First-principles data

LAK on r²SCAN geometries predicts that a Zn atom (bonded to 4 O; 3.27 Å from the defect) at an O vacancy holding two H (charge 0; as two H on metals; the missing O was bonded to 2 In and 2 Zn; nearest metals Zn at 2.1 Å, Zn at 2.1 Å, In at 2.2 Å, In at 2.8 Å and Zn at 3.2 Å) in amorphous indium-zinc oxide (1:5 In:Zn) (remark: such values missed their lab check; a learned potential made the glass) has a ⁶⁷Zn NQCC (C_Q) of 19.6 MHz.
r2SCAN meta-GGA gives a Zn atom (bonded to 4 O; 2.82 Å from the defect) at interstitial H (charge -1; as a hydroxyl; nearest metals Ga at 2.4 Å, Zn at 2.5 Å, Ga at 2.7 Å, Zn at 2.8 Å and Ga at 2.9 Å) in amorphous Ga-Zn oxide (Ga:Zn = 2:1) (remark: such values missed their lab check; a learned potential made the glass; metals trap two of the electrons; includes a lasting rearrangement of the glass) a ⁶⁷Zn NQCC (C_Q) of 32.7 MHz and an asymmetry parameter η of the electric field gradient tensor of 0.23.
LAK on r²SCAN geometries predicts that a Zn atom (bonded to 4 O; 2.52 Å from the defect) at interstitial H (charge -1; as a hydroxyl; nearest metals Zn at 2.4 Å, Zn at 2.5 Å, Ga at 2.6 Å, Ga at 2.7 Å and Zn at 2.7 Å) in amorphous Ga-Zn oxide (Ga:Zn = 1:1) (remark: such values missed their lab check; a learned potential made the glass; metals trap two of the electrons; includes a lasting rearrangement of the glass) has a ⁶⁷Zn NQCC (C_Q) of -26.6 MHz.
r2SCAN meta-GGA predicts that a Zn atom (bonded to 4 O; 3.58 Å from the defect) at interstitial H (charge -1; as a hydroxyl; nearest metals Zn at 2.5 Å, Zn at 2.5 Å, Zn at 2.8 Å, Zn at 2.9 Å and Ga at 3.0 Å) in amorphous gallium-zinc oxide (1:5 Ga:Zn) (remark: such values missed their lab check; a learned potential made the glass; metals trap two of the electrons, and in HSE06 such forms are almost never as stable as charge +1; includes a lasting rearrangement of the glass; the sign means little, as η is near 1) has a ⁶⁷Zn NQCC (C_Q) of 14.6 MHz and an asymmetry parameter η of the electric field gradient tensor of 1.
LAK on r²SCAN geometries gives a Zn atom (bonded to 3 O; 3.97 Å from the defect) at an O vacancy with one H 4.0 Å away (charge +1; as H on metal; the missing O was bonded to 1 In and 2 Zn; the metals nearest to the vacant site are Zn at 1.8 Å, In at 2.2 Å, Zn at 2.3 Å, In at 2.8 Å and Ga at 3.1 Å) in a-InGaZnO₄ cooled at a rate of 270 × 10¹² K/s (remark: such values missed their lab check; a learned potential made the glass; includes a lasting rearrangement of the glass) a ⁶⁷Zn NQCC (C_Q) of 39.0 MHz.
r²SCAN with semicore states gives a Zn atom (bonded to 4 O at 2.01 to 2.08 Å) in amorphous indium-zinc oxide (2:1 In:Zn) (pristine structure from quench run 5) (remark: such values missed their lab check; a learned potential made the glass) a ⁶⁷Zn NQCC (C_Q) of 22.0 MHz.
r2SCAN meta-GGA predicts that a Zn atom (bonded to 4 O; 2.57 Å from the defect) at interstitial H (charge +1; as a hydroxyl; nearest metals Ga at 2.4 Å, Zn at 2.6 Å, Zn at 2.6 Å, Ga at 2.8 Å and Zn at 3.1 Å) in amorphous oxide with a metal composition of In:Ga:Zn = 1:3:6 (remark: such values missed their lab check; a learned potential made the glass) has a ⁶⁷Zn NQCC (C_Q) of 21.9 MHz and an asymmetry parameter η of the electric field gradient tensor of 0.53.
HSE06 on r²SCAN geometries gives a Zn atom (bonded to 4 O; 2.52 Å from the defect) at interstitial H (charge +1; as a hydroxyl; nearest metals Zn at 2.3 Å, Zn at 2.5 Å, Ga at 2.6 Å, Zn at 2.8 Å and Ga at 2.9 Å) in amorphous gallium-zinc oxide (1:2 Ga:Zn) (remark: such values missed their lab check; a learned potential made the glass; includes a lasting rearrangement of the glass) a ⁶⁷Zn NQCC (C_Q) of -12.7 MHz.
HSE06 on r²SCAN geometries predicts that a Zn atom (neighbours O at 1.95, 2.00, 2.00 and 2.13 Å; H at 1.86 Å; nearest metal Zn at 2.95 Å; 1.86 Å from the defect) at interstitial H (charge -1; as H on metal; nearest metals Zn at 1.9 Å, In at 1.9 Å, Zn at 2.2 Å, Zn at 2.5 Å and Zn at 3.2 Å) in amorphous oxide with a metal composition of In:Ga:Zn = 1:1:4 (remark: such values missed their lab check; a learned potential made the glass; usually not the lowest form at this charge; includes a lasting rearrangement of the glass) has a ⁶⁷Zn NQCC (C_Q) of -10.2 MHz and an asymmetry parameter η of the electric field gradient tensor of 0.70.
r2SCAN meta-GGA predicts that a Zn atom (bonded to 4 O; 2.40 Å from the defect) at interstitial H (charge -1; as a hydroxyl; nearest metals In at 2.3 Å, Zn at 2.4 Å, In at 2.5 Å, In at 2.7 Å and In at 2.9 Å) in amorphous In-Ga-Zn oxide (In:Ga:Zn = 10:1:1) (remark: such values missed their lab check; a learned potential made the glass; it may ionize in a larger cell; metals trap two of the electrons, and in HSE06 such forms are almost never as stable as charge +1; includes a lasting rearrangement of the glass) has a ⁶⁷Zn NQCC (C_Q) of 30.4 MHz and an asymmetry parameter η of the electric field gradient tensor of 0.39.
HSE06 on r²SCAN geometries predicts that a Zn atom (bonded to 4 O; 2.95 Å from the defect) at interstitial H (charge -1; as H on metal; nearest metals Zn at 1.6 Å, Zn at 1.8 Å, Zn at 3.0 Å, Zn at 3.6 Å and Ga at 3.7 Å) in amorphous oxide with a metal composition of In:Ga:Zn = 3:1:2 (remark: such values missed their lab check; a learned potential made the glass; usually not the lowest form at this charge; includes a lasting rearrangement of the glass) has a ⁶⁷Zn NQCC (C_Q) of -28.1 MHz.
HSE06 on r²SCAN geometries predicts that a Zn atom (bonded to 4 O; 2.14 Å from the defect) at an O vacancy holding one H (charge +1; as H on metal; the missing O was bonded to 1 Ga and 2 Zn; nearest metals Ga at 1.8 Å, Zn at 1.9 Å, Zn at 2.1 Å, Zn at 2.9 Å and Ga at 3.3 Å) in amorphous oxide with a metal composition of In:Ga:Zn = 2:1:3 (remark: such values missed their lab check; a learned potential made the glass) has a ⁶⁷Zn NQCC (C_Q) of 16.7 MHz.
r2SCAN meta-GGA predicts that a Zn atom (bonded to 4 O; to 5 O without the defect; 3.85 Å from the defect) at an O vacancy (charge +2; the missing O was bonded to 4 Zn; nearest metals Zn at 1.5 Å, Zn at 1.9 Å, Zn at 2.8 Å, Zn at 2.9 Å and Zn at 3.0 Å) in amorphous In-Zn oxide (In:Zn = 1:3) (remark: such values missed their lab check; a learned potential made the glass; includes a lasting rearrangement of the glass) has a ⁶⁷Zn NQCC (C_Q) of -22.5 MHz and an asymmetry parameter η of the electric field gradient tensor of 0.52.
LAK on r²SCAN geometries gives a Zn atom (bonded to 4 O; 3.88 Å from the defect) at an O vacancy holding one H (charge +1; as H on metal; the missing O was bonded to 3 Ga; nearest metals Ga at 1.6 Å, Ga at 1.9 Å, Ga at 2.3 Å, Ga at 3.2 Å and Ga at 3.6 Å) in amorphous Ga-Zn oxide (Ga:Zn = 5:1) (remark: such values missed their lab check; a learned potential made the glass; includes a lasting rearrangement of the glass) a ⁶⁷Zn NQCC (C_Q) of -23.4 MHz.
r2SCAN meta-GGA predicts that a Zn atom (bonded to 4 O; 2.85 Å from the defect) at an O vacancy holding one H (charge +1; as H on metal; the missing O was bonded to 2 In and 2 Zn; nearest metals Zn at 1.9 Å, In at 2.0 Å, Zn at 2.3 Å, In at 2.4 Å and Zn at 3.3 Å) in amorphous indium-zinc oxide (1:2 In:Zn) (remark: such values missed their lab check; a learned potential made the glass) has a ⁶⁷Zn NQCC (C_Q) of 29.4 MHz and an asymmetry parameter η of the electric field gradient tensor of 0.73.
HSE06 on r²SCAN geometries predicts that a Zn atom (bonded to 4 O; to 5 O without the defect; 3.56 Å from the defect) at two interstitial H from a split H2 (charge 0; as one H on metal and a hydroxyl; the metals nearest to either H are In at 1.8 Å, In at 2.6 Å, In at 2.6 Å, In at 2.6 Å and In at 2.7 Å) in amorphous In-Ga-Zn oxide (In:Ga:Zn = 4:1:1) (remark: such values missed their lab check; a learned potential made the glass) has a ⁶⁷Zn NQCC (C_Q) of 51.4 MHz.